gaseous LiMe by PBE0-D3(BJ) → Li-C distance (centre to ligand) 1.960 Å, intrinsic atomic orbital charge on the central Li 0.77 e, Bader charge on the central Li 0.89 e